formula & space group & case & theory & remark & result & measured \\
\hline
monoclinic Pd$_3$B & C2/m & - & r2SCAN meta-GGA & - & enthalpy of formation -0.25 eV atom⁻¹ & - \\
hexagonal ReCo$_3$Ni$_2$ & P$\bar{6}$2m & - & r2SCAN meta-GGA & - & total magnetic moment per atom 1.01 μB per atom & - \\
cubic indium nitride & - & - & HSE06 hybrid DFT & - & theoretical bandgap energy 0.50 eV & band gap = 0.61 eV (zincblende, direct) \\
monoclinic Be$_2$Si$_2$As$_3$P & C2 & - & r2SCAN meta-GGA & - & mean atomic volume 18.4 Å³/atom & - \\
orthorhombic LuPa$_3$N$_4$ (021) & Cmmm & - & r2SCAN meta-GGA & - & E$_{surf}$ 1.68 J/m^2 & - \\
orthorhombic Li$_4$Ba$_2$SrBi$_4$ (015) & Immm & - & r2SCAN+rVV10 & - & E$_{surf}$ 0.69 J/m^2 & - \\
Sc2WAl3 & P4332 & (210) surface & r2SCAN meta-GGA & - & E$_{surf}$ 1.70 J/m^2 & - \\
double perovskite strontium aluminum niobate & - & - & r2SCAN meta-GGA & - & calculated density 5.50 g cm⁻³; E$_{compound}$ − E$_{competing}$ phases -47 meV per atom; cohesive energy E$_c$ 6.36 eV atom⁻¹ & - \\
orthorhombic Sr$_4$LaThW$_4$N$_{12}$ & Cmmm & - & r2SCAN meta-GGA & - & bulk modulus B 164 GPa & - \\
AgCdAuSnS4 & I-4 & - & r2SCAN+rVV10 & - & theoretical smallest direct gap 0.26 eV & - \\
NaAgAl2(CO3)2(OH)4 & C2/m & - & QSGW & - & QSGW direct band gap 8.24 eV & - \\
orthorhombic Al$_2$TeO$_6$ & Pnma & - & r2SCAN meta-GGA & - & mean atomic volume 10.5 Å³/atom & - \\
tetragonal Ho$_{16}$HfCo$_{31}$Si$_{32}$ & P$\bar{4}$2m & - & a learned potential, on a structure that the potential relaxed and DFT didn't & - & MLIP-relaxed volume (no DFT relaxation) 14.56 Å³/atom; energy of formation ΔE$_f$ from a machine-learned interatomic potential at the geometry optimized with that potential rather than DFT -0.796 eV atom⁻¹; MLIP energy above competing phases (MLIP-relaxed structure, no DFT relaxation) 26 meV per atom & - \\
rhombohedral Ca$_4$NiSn$_8$P$_8$ & R$\bar{3}$m & - & r2SCAN meta-GGA & - & G 36 GPa; Young's modulus (Y) 89 GPa & - \\
tetragonal Al$_4$Si$_3$O$_{12}$ & I$\bar{4}$2d & - & r2SCAN meta-GGA & - & calculated density 3.59 g cm⁻³; E$_{compound}$ − E$_{competing}$ phases 20 meV per atom; cohesive energy E$_c$ 6.45 eV atom⁻¹ & - \\
elpasolite Rb$_2$NaCrF$_6$ & - & - & r2SCAN+U & the magnetic order is undecided & maximum atomic magnetic moment μ$_{max}$ 2.41 Bohr magnetons; magnetisation μ$_{0M}$ 0.24 T; energy change from FM to the most stable non-FM ordering -0.2 meV per magnetic atom & - \\
Cs2NiW3O12 & R32 & - & r2SCAN meta-GGA & - & enthalpy of formation -2.11 eV atom⁻¹ & - \\
monoclinic Sc$_6$O$_5$F$_8$ (100) & Cm & - & r2SCAN+rVV10 & may be polar & E$_{surf}$ 0.55 J/m^2 & - \\
orthorhombic Au$_3$Zn & Cmce & - & r2SCAN meta-GGA & - & bulk modulus B 144 GPa & - \\
orthorhombic lanthanum niobate (LaNbO$_4$) & Pbcn & (010) surface plane & r2SCAN+rVV10 & - & E$_{surf}$ 0.90 J/m^2 & - \\
rhombohedral K$_{12}$Hg$_2$AsTe$_5$ & R$\bar{3}$m & neutral missing tellurium atom (v$_\text{Te}$) & r2SCAN+rVV10 & - & total magnetic moment change ΔM upon vacancy formation 0.61 Bohr magnetons & - \\
trigonal CsPd$_9$Ag$_6$S$_2$ & P$\bar{3}$ & - & r2SCAN meta-GGA & - & enthalpy of formation -0.19 eV atom⁻¹ & - \\
rhombohedral Sr$_3$Ta$_4$O$_{12}$F$_2$ & R$\bar{3}$m & - & r2SCAN meta-GGA & - & G 98 GPa; Young's modulus (Y) 240 GPa & - \\
orthorhombic ScTi$_2$N$_3$ & Immm & - & r2SCAN meta-GGA & - & G 191 GPa; Young's modulus (Y) 463 GPa & - \\